DFT results

Q: What does r²SCAN give for CoF₆Rh [No. 148] (non-spin-polarized)?
A: The density ρ is 5.32 g/cm^3 and the E_coh is 3.89 eV/atom.